[DFT-r2SCAN] ordered Sr0.5Ca1.5Si (space group No. 26), T = 300 K: phonon frequency below which 50% of the heat is carried for a grain size of 100 nm = 59 1/cm, phonon frequency below which 90% of the heat is carried for a grain size of 100 nm = 187 1/cm
[DFT-r2SCAN] Ga2O3 (space group Pbcn), at 600 K: phonon frequency below which 50% of the heat is carried for a grain size of 100 nm = 109 1/cm, phonon frequency below which 90% of the heat is carried for a grain size of 100 nm = 309 1/cm
[DFT-r2SCAN] black dioptase (copper metasilicate) (space group No. 148), T = 300 K: phonon frequency below which 50% of the heat is carried for a grain size of 100 nm = 74 1/cm, phonon frequency below which 90% of the heat is carried for a grain size of 100 nm = 218 1/cm
[r2SCAN+U] BiMnO(PO4) (space group No. 2), T = 300 K: phonon frequency below which 50% of the heat is carried for a grain size of 100 nm = 48 1/cm, phonon frequency below which 90% of the heat is carried for a grain size of 100 nm = 225 1/cm
[DFT-r2SCAN] LaBi2O4I (space group No. 123), T = 300 K: phonon frequency below which 50% of the heat is carried for a grain size of 100 nm = 70 1/cm, phonon frequency below which 90% of the heat is carried for a grain size of 100 nm = 281 1/cm
[r2SCAN+U] molybdenum ferrite (space group No. 12), T = 300 K: phonon frequency below which 50% of the heat is carried for a grain size of 100 nm = 98 1/cm, phonon frequency below which 90% of the heat is carried for a grain size of 100 nm = 202 1/cm
[DFT-r2SCAN] Ba2SrSi6O12N2 (space group No. 147), T = 300 K: phonon frequency below which 50% of the heat is carried for a grain size of 100 nm = 98 1/cm, phonon frequency below which 90% of the heat is carried for a grain size of 100 nm = 478 1/cm
[DFT-r2SCAN] Ag2ScAlO4 (space group No. 164), T = 600 K: phonon frequency below which 50% of the heat is carried for a grain size of 100 nm = 148 1/cm, phonon frequency below which 90% of the heat is carried for a grain size of 100 nm = 361 1/cm